Sr3FeRhO6 in R-3c
functional: r2SCAN+U
shear elastic modulus: 68.0 GPa
Young modulus: 173 GPa
negative ratio of transverse to axial strain: 0.27
crystal density: 5.88 g/cc
bulk modulus −V(∂P/∂V): 126 GPa
A^U: 0.25